rev-vdW-DF2//r²SCAN+rVV10 predicts that the reaction Mo(NMe2)4 → C8H23MoN4* + H* (by C-H scission; Mo(NMe2)4 = tetrakis(dimethylamido)molybdenum) on bare Mo(110) surface (surface cell area 1.12 nm²) (remark: r2SCAN+rVV10 missed its lab check on barriers; other bonds change too; the adsorbed molecule has a nearly broken bond) has an E_TS − E_IS, with the adsorbed state as initial state (IS) of 0.35 eV.